First-principles data

Calculations on tetragonal Y2Rh5AgGe2 in P4/mbm with r2SCAN yield a mean atoms-in-molecules (AIM) basin volume for Y of 14.2 Å3, a mean atoms-in-molecules (AIM) basin volume for Rh of 19.2 Å3, a mean atoms-in-molecules (AIM) basin volume for Ag of 17.8 Å3 and a mean atoms-in-molecules (AIM) basin volume for Ge of 13.4 Å3.

With r2SCAN+U, we obtain for monoclinic FrCoTaO2F4 in C2 a mean atoms-in-molecules (AIM) basin volume for Fr of 41.6 Å3, a mean atoms-in-molecules (AIM) basin volume for Co of 9.2 Å3, a mean atoms-in-molecules (AIM) basin volume for Ta of 9.1 Å3, a mean atoms-in-molecules (AIM) basin volume for O of 15.7 Å3 and a mean atoms-in-molecules (AIM) basin volume for F of 14.5 Å3.

Calculations on cubic TiNbCrMn in F-43m with r2SCAN yield a mean atoms-in-molecules (AIM) basin volume for Ti of 10.3 Å3, a mean atoms-in-molecules (AIM) basin volume for Nb of 16.1 Å3, a mean atoms-in-molecules (AIM) basin volume for Cr of 14.8 Å3 and a mean atoms-in-molecules (AIM) basin volume for Mn of 16.2 Å3.

With r2SCAN, we obtain for CaZn(CO3)2 in R-3 a mean atoms-in-molecules (AIM) basin volume for Ca of 11.9 Å3, a mean atoms-in-molecules (AIM) basin volume for Zn of 8.7 Å3, a mean atoms-in-molecules (AIM) basin volume for C of 3.1 Å3 and a mean atoms-in-molecules (AIM) basin volume for O of 13.4 Å3.

With r2SCAN+rVV10, we obtain for cubic AlTi4Te8 in F-43m a mean atoms-in-molecules (AIM) basin volume for Al of 8.9 Å3, a mean atoms-in-molecules (AIM) basin volume for Ti of 11.5 Å3 and a mean atoms-in-molecules (AIM) basin volume for Te of 37.8 Å3.

Calculations on trigonal Ni2AsSe3 in P-3m1 with r2SCAN+rVV10 yield a mean atoms-in-molecules (AIM) basin volume for Ni of 10.8 Å3, a mean atoms-in-molecules (AIM) basin volume for As of 19.7 Å3 and a mean atoms-in-molecules (AIM) basin volume for Se of 21.0 Å3.

Calculations on CaNi2As2 in I4/mmm with r2SCAN yield a mean atoms-in-molecules (AIM) basin volume for Ca of 13.2 Å3, a mean atoms-in-molecules (AIM) basin volume for Ni of 13.4 Å3 and a mean atoms-in-molecules (AIM) basin volume for As of 20.9 Å3.

With r2SCAN, we obtain for K2Zn2TeO6 in C2/m a mean atoms-in-molecules (AIM) basin volume for K of 18.2 Å3, a mean atoms-in-molecules (AIM) basin volume for Zn of 9.3 Å3, a mean atoms-in-molecules (AIM) basin volume for Te of 8.7 Å3 and a mean atoms-in-molecules (AIM) basin volume for O of 14.4 Å3.

With r2SCAN, we obtain for monoclinic Sr2Pd2Pb in C2/c a mean atoms-in-molecules (AIM) basin volume for Sr of 20.3 Å3, a mean atoms-in-molecules (AIM) basin volume for Pd of 28.1 Å3 and a mean atoms-in-molecules (AIM) basin volume for Pb of 34.3 Å3.

Calculations on rhombohedral YCuGa2 in R-3m with r2SCAN yield a mean atoms-in-molecules (AIM) basin volume for Y of 16.8 Å3, a mean atoms-in-molecules (AIM) basin volume for Cu of 16.3 Å3 and a mean atoms-in-molecules (AIM) basin volume for Ga of 20.7 Å3.

With r2SCAN, we obtain for Mn3ZnGa2 in P4/mmm a mean atoms-in-molecules (AIM) basin volume for Mn of 12.8 Å3, a mean atoms-in-molecules (AIM) basin volume for Zn of 14.9 Å3 and a mean atoms-in-molecules (AIM) basin volume for Ga of 15.6 Å3.

Calculations on orthorhombic Cu3Sn in Cmcm with r2SCAN yield a mean atoms-in-molecules (AIM) basin volume for Cu of 12.6 Å3 and a mean atoms-in-molecules (AIM) basin volume for Sn of 18.2 Å3.